[optB88-vdW on rev-vdW-DF2 geometries] bare Al(111) surface, ordered monolayer of the amine C18H39N (R-NH2 → RNH2*, R = octadecyl), surface density 3.63 molecules per nm², 1 in each cell (remark: this kind of calculation missed its lab check; such changes were mostly too negative; noisy by about 0.05 eV; a thicker slab binds a little more weakly): work-function modification Δϕ due to the coating = -2.37 eV
[BEEF-vdW on rev-vdW-DF2 geometries] bare Rh(111), ordered monolayer of the thiol C6H6S (R-SH → RS* + ½ H2, R = phenyl), 4.02 molecules per nm², 2 per cell (remark: this kind of calculation missed its lab check; such changes were mostly too negative; a ring has leant over, and binds through its carbons): work-function modification Δϕ due to the coating = -1.70 eV
[rev-vdW-DF2] bare (101̄0) surface of GaN, ordered monolayer of the thiol C10H5F17S (R-SH → RS* + H*, R = 1H,1H,2H,2H-perfluorodecyl, H* on a surface anion), surface density 2.43 molecules per nm², 2 in each cell (remark: this kind of calculation missed its lab check; such changes were mostly too negative): ΔΦ (vacuum level shift, no band bending) = 0.20 eV
[optB88-vdW on rev-vdW-DF2 geometries] bare W(110) surface, ordered monolayer of C6H6O (R-OH → RO* + ½ H2, R = phenyl), surface density 4.04 molecules per nm², 2 in each cell (remark: this kind of calculation missed its lab check; such changes were mostly too negative; noisy by about 0.05 eV; a ring has leant over, and binds through its carbons): work-function modification Δϕ due to the coating = -1.17 eV
[rev-vdW-DF2] bare Au(111) surface, ordered monolayer of the alkyne C14H26 (R-C≡CH → RCC* + ½ H2, R = dodecyl), surface density 5.49 molecules per nm², 2 in each cell (remark: this kind of calculation missed its lab check; such changes were mostly too negative; without the herringbone reconstruction): work-function modification Δϕ due to the coating = -2.26 eV
[BEEF-vdW on rev-vdW-DF2 geometries] bare Cu(100), ordered monolayer of the carboxylic acid C13H10O2 (R-COOH → RCOO* + ½ H2, R = biphenyl-4-yl), 5.26 molecules per nm², 2 per cell (remark: this kind of calculation missed its lab check; such changes were mostly too negative): work-function modification Δϕ due to the coating = -1.19 eV
[optB88-vdW on rev-vdW-DF2 geometries] bare Pt(111), ordered monolayer of the phosphonic acid C10H6F17O3P (R-PO(OH)2 → RPO3* + H2, R = 1H,1H,2H,2H-perfluorodecyl), 2.5 molecules per nm², 1 per cell (remark: this kind of calculation missed its lab check; such changes were mostly too negative; noisy by about 0.05 eV): work-function modification Δϕ due to the coating = 0.44 eV
[r²SCAN+rVV10 on rev-vdW-DF2 geometries] bare (110) surface of RuAl, ordered monolayer of the amine C6H7N (R-NH2 → RNH2*, R = phenyl), surface density 3.19 molecules per nm², 2 in each cell (remark: this kind of calculation missed its lab check; r2SCAN+rVV10's magnetism here may be an artefact; such changes were mostly too negative; a ring has leant over, and binds through its carbons): work-function modification Δϕ due to the coating = -2.01 eV
[optB88-vdW on rev-vdW-DF2 geometries] hydroxylated monoclinic HfO₂(1̄11) with terminal and bridging OH densities of 2.3 and 2.3 nm⁻² respectively, ordered monolayer of the silanetriol C10H7F17O3Si (O-H* + R-Si(OH)3 → O-Si(OH)2R* + H2O, R = 1H,1H,2H,2H-perfluorodecyl), surface density 2.29 molecules per nm², 1 in each cell (remark: this kind of calculation missed its lab check; such changes were mostly too negative; the silanes aren't cross-linked; protons moved, so the layer isn't quite the equation's product; includes a rearrangement of the surface): ΔΦ (vacuum level shift, no band bending) = -0.27 eV
[optB88-vdW on rev-vdW-DF2 geometries] bare β-Ga2O3(010), ordered monolayer of the phosphonic acid C12H27O3P (R-PO(OH)2 → RPO3H* + H*, R = dodecyl, H* on a surface anion), 4.37 molecules per nm², 3 per cell (remark: this kind of calculation missed its lab check; such changes were mostly too negative; protons moved, so the layer isn't quite the equation's product): ΔΦ (vacuum level shift, no band bending) = -0.92 eV
[rev-vdW-DF2] bare TiN(100), ordered monolayer of the carboxylic acid C7H5F9O2 (R-COOH → RCOO* + ½ H2, R = 1H,1H,2H,2H-perfluorohexyl), 3.2 molecules per nm², 2 per cell (remark: this kind of calculation missed its lab check; such changes were mostly too negative): work-function modification Δϕ due to the coating = 1.14 eV
[rev-vdW-DF2] bare AlN(10-10), ordered monolayer of the thiol C6HF5S (R-SH → RS* + H*, R = pentafluorophenyl, H* on a surface anion), 3.24 molecules per nm², 2 per cell (remark: this kind of calculation missed its lab check; such changes were mostly too negative): ΔΦ (vacuum level shift, no band bending) = 0.59 eV
[r²SCAN+rVV10 on rev-vdW-DF2 geometries] clean rutile SnO₂(110), ordered monolayer of the carboxylic acid C5H10O2 (R-COOH → RCOO* + H*, R = butyl, H* on a surface anion), surface density 2.33 molecules per nm², 1 in each cell (remark: this kind of calculation missed its lab check; sensitive to the slab's thickness; such changes were mostly too negative): ΔΦ (vacuum level shift, no band bending) = -1.99 eV
[rev-vdW-DF2] bare Ir(111) surface, ordered monolayer of the alkyne C10H18 (R-C≡CH → RCC* + ½ H2, R = octyl), surface density 5.24 molecules per nm², 1 in each cell (remark: this kind of calculation missed its lab check; such changes were mostly too negative): work-function modification Δϕ due to the coating = -2.62 eV
[r²SCAN+rVV10 on rev-vdW-DF2 geometries] bare MgO(100), ordered monolayer of the thiol C4H10S (R-SH → RS* + H*, R = butyl, H* on a surface anion), 3.25 molecules per nm², 2 per cell (remark: this kind of calculation missed its lab check; such changes were mostly too negative; protons moved, so the layer isn't quite the equation's product): ΔΦ (vacuum level shift, no band bending) = 0.59 eV
[r²SCAN+rVV10 on rev-vdW-DF2 geometries] bare Ru(0001) surface, ordered monolayer of the sulfonic acid C6H6O3S (R-SO3H → RSO3* + ½ H2, R = phenyl), surface density 3.17 molecules per nm², 1 in each cell (remark: this kind of calculation missed its lab check; such changes were mostly too negative): work-function modification Δϕ due to the coating = -2.74 eV